First-principles data

At the r2SCAN+rVV10 level, a slab model of the orthorhombic Pca21 ZrO₂ (011) surface (free-standing, 8 cation layers) (polar c axis, NH₂⁻ groups added to the positive face and H⁺ ions to the negative face, 1 of each per 38 Å² surface cell) (remark: not checked against measurements) shows a surface stress f_xx (x along the 5.27 Å cell edge, tensile > 0) of -0.17 N/m, a diagonal component of the surface stress tensor perpendicular to the 5.27 Å lattice vector (tension taken as positive) of 3.78 N/m and a magnitude of the surface shear stress along the 5.27 Å cell edge of 0.07 N/m.
According to r2SCAN+rVV10, a free-standing (110) slab of monoclinic (P21/c) Hf₀.₅Zr₀.₅O₂ with 8 cation layers (Hf and Zr ordered in alternating planes, 2 × (O → 2 F) per face per 38 Å² surface cell) (remark: not checked against measurements) has a surface stress f_xx (x along the 5.27 Å cell edge, tensile > 0) of -0.06 N/m, a diagonal component of the surface stress tensor perpendicular to the 5.27 Å lattice vector (tension taken as positive) of -0.51 N/m and a magnitude of the surface shear stress along the 5.27 Å cell edge of 0.10 N/m.